DFT results

Q: What does DFT (r2SCAN) give for LaIrZnSn2 (P4/nmm)?
A: The ΔEf is -0.63 eV/atom.